Computed values

compound & case & theory & remark & result \\
\hline
SrHfO3 (perovskite) & (001)-oriented film under 0% biaxial strain, Pnma phase, pseudocubic axes with a ≤ b, single domain, constant strain, T = 0 K & r2SCAN+rVV10 with PBEsol's Born charges and ε∞ & not checked against measurements & orientationally averaged static dielectric constant 27.6; static dielectric constant perpendicular to the film 27.2; static dielectric constant along a 27.1; static ε_r along b 28.6; static k value in the c direction 27.2 \\
HF on the diamond (100) (2×1) reconstructed surface with each dimer atom capped by one H & associative (non-dissociative) adsorption at 0.99 nm⁻² & rev-vdW-DF2//r2SCAN+rVV10 & not checked against measurements & adsorption energy, negative when adsorption is favourable -0.09 eV \\